First-principles data

Formula  System  Method  Remark  Transition level below conduction band (0/-2) [eV]  Transition level above valence band (0/-2) [eV]
interstitial O in amorphous InGaZnO4 (cooled at 270 K/ps)  at a site where it rests at charge 0 as a peroxide ion, with O bonded to In at 2.17 Å, In at 2.23 Å, In at 2.24 Å, and O bonded to Ga at 1.90 Å, In at 2.25 Å  DD-PBE0  a learned potential made the glass; not checked against measurements, and a related check on crystals missed; one site in one model  1.48  1.89